{"formula": "gas-phase reaction BiH2(OSiMe3) → BiH2 + OSiMe3", "xc": "r2SCAN-D4//PBE0-D3(BJ)", "remark": "not checked against measurements", "bond dissociation enthalpy at 298 K [kJ/mol]": 278.2}